DFT results

non-polar orthorhombic (Pbcn) HfO2 with Ba on 3.12% of the cation sites and compensating vacancies on 1.56% of the O sites, clamped to the polar phase's (001) plane at +1% biaxial strain, in its own lowest orientation, one quasi-random Hf31BaO63 cell
functional: r2SCAN+rVV10
remark: not checked against measurements
energy relative to the polar o-phase (Pca2_1) film: 103.7 meV per formula unit